DFT results

zinc-blende AlP in F-43m, B on P's site, neutral, 2 unpaired electrons | r2SCAN meta-GGA (remark: rough, as its electronic state depends on the k-points) | distance from B to Al (the nearest Al) 2.18 Å | stretching force constant between B and Al (the nearest Al) 3.9 eV/Å² | distance from B to Al (the 2nd to 3rd nearest Al) 2.21 Å | stretching force constant between B and Al (the 2nd to 3rd nearest Al) 3.4 eV/Å² | distance from B to Al (the 4th nearest Al) 2.23 Å | stretching force constant between B and Al (the 4th nearest Al) 3.1 eV/Å²